DFT results

Crystal; Symmetry; Case; Theory; Defect formation enthalpy ΔHf [eV]
CoGeNi3Si3; Pm, #6; neutral Ge(Ni) center (next to 2 Co, 2 Ge, 2 Ni and 4 Si), pure-element reservoirs, 32-atom supercell; DFT (PBEsol); 2.8
CSi7; P-43m, #215; neutral C(Si) center (next to 4 Si), silicon-rich, 32 atoms/cell; DFT (PBE); -0.7
calcium cobalt arsenide CaCo2As2; I4/mmm, #139; neutral V(As) center, pure-element reservoirs, 25-atom supercell; DFT (PBEsol); 3.1
Li2Rb2SSe; P2_1/m, #11; neutral V(S) center, pure-element reservoirs, 24-atom supercell; PET-MAD-S 1.6 (machine-learned potential); 5.5